Computed values

According to r2SCAN meta-GGA, Ni₅SbTe₂ (I4/mmm) has an intrinsic resistivity at 300 K of 29.0 μΩ cm.